Calculated properties

Crystal, System, Functional, Remark, Result
surface reaction MoOF₄_ads → MoOF₃_ads + F_ads on Mo(110) with 23.2 × 10¹⁴ cm⁻² of preadsorbed B, 1.12 nm² surface supercell, rev-vdW-DF2, this method missed its lab check on clean surfaces' barriers; DFT didn't follow the whole path, "activation energy from the adsorbed reactant 0.14 eV; apparent activation barrier, referenced to the gas-phase reactant -0.43 eV"
reaction ScCp2Cl* → Sc(cyclo[CCHCHCHCH])CpCl* + H* on Al/Sc-terminated Al3Sc(111) precovered with 2.5 (Cp) per nm², 2.03 nm² surface supercell, optB88-vdW//rev-vdW-DF2, the same calculation in rev-vdW-DF2 missed its lab check on clean surfaces' barriers; an adsorbed state may be short-lived; the surface itself rearranges, activation energy from the adsorbed reactant 1.20 eV
reaction Ir(cod)(Cp)* → Ir(cod)* + (Cp)* on Ir(111) precovered with 7.4 O per nm², "1.61 nm² cell, cod: 1,5-cyclooctadiene", r2SCAN+rVV10//rev-vdW-DF2, the same calculation in rev-vdW-DF2 missed its lab check on clean surfaces' barriers; DFT didn't follow the whole path, activation energy from the adsorbed reactant 1.87 eV
"AlH(CH₃)₂* → Al(CH₃)₂* + H*, Al/Ni-terminated NiAl(110), 1.2 iPr-amd nm⁻² precoverage", "1.64 nm² cell, iPr-amd: N,N'-diisopropylacetamidinate", r2SCAN+rVV10//rev-vdW-DF2, the same calculation in rev-vdW-DF2 missed its lab check on clean surfaces' barriers, "activation energy from the adsorbed reactant 0.05 eV; reverse activation energy relative to the separately adsorbed products 0.28 eV; apparent activation barrier, referenced to the gas-phase reactant -1.93 eV"
the reaction IrF6* → IrF5* + F* on Si-terminated IrSi(011) (axes b < a < c) precovered with 7.6 CH3 per nm², 1.57 nm² cell, RPBE//rev-vdW-DF2, "the layer rearranges into a higher form than its reference, and a lower one may exist", activation energy from the adsorbed reactant 0.53 eV
reaction MoH2(Cp)* → MoH2* + (Cp)* on Si-terminated Mo5Si3(110), -, RPBE//rev-vdW-DF2, "the saddle has no imaginary mode on a rigid slab; the barrier may be far too high, as the path may not begin at the reactant's lowest pose", activation energy from the adsorbed reactant 2.61 eV
Si₃H₈* → SiH₃SiH₂SiH₂* + H* on the Si-terminated Mo₃Si(110) surface with 3.7 PF₃/nm² preadsorbed, 1.35 nm² surface supercell, optB88-vdW//rev-vdW-DF2, "the same calculation in rev-vdW-DF2 missed its lab check on clean surfaces' barriers; the layer rearranges into a higher form than its reference, and a lower one may exist", "activation energy from the adsorbed reactant 0.12 eV; reverse activation energy relative to the separately adsorbed products 0.25 eV; apparent activation barrier, referenced to the gas-phase reactant -1.19 eV; ΔΔE_TS (covered − clean, each vs. gas phase) 0.60 eV"
surface step Al(CH₃CH(CH₂)CH₃)(EtCp)* → Al(EtCp)* + CH₃CH(CH₂)CH₃* on the Al/Ru-terminated RuAl(110) surface, -, rev-vdW-DF2, "this method missed its lab check; an adsorbate's ring lies on the surface, and has nearly left its metal", activation energy from the adsorbed reactant 0.57 eV
the reaction CH3C(CH2)NH* → CH2C(CH2)NH* + H* on Hf/N-terminated HfN(100), -, RPBE//rev-vdW-DF2, -, activation energy from the adsorbed reactant 1.28 eV
the reaction Al(C2H5)F* → AlF* + C2H5* on Al-terminated D023-ZrAl3(110), -, RPBE//rev-vdW-DF2, -, activation energy from the adsorbed reactant 0.51 eV
N₂H₄(ads) → NH₂NH(ads) + H(ads) on MeCp-covered Rh(211) (1.7 MeCp/nm²), 1.78 nm² surface supercell, optB88-vdW//rev-vdW-DF2, the same calculation in rev-vdW-DF2 missed its lab check on clean surfaces' barriers; the layer has a lower arrangement that the search missed, activation energy from the adsorbed reactant 0.71 eV; reverse activation energy relative to the separately adsorbed products 1.16 eV
the reaction PtO(CH2CHCH2)* → Pt(CH2CHCH2)* + O* on Pt(111), -, optB88-vdW//rev-vdW-DF2, the same calculation in rev-vdW-DF2 missed its lab check, activation energy from the adsorbed reactant 0.02 eV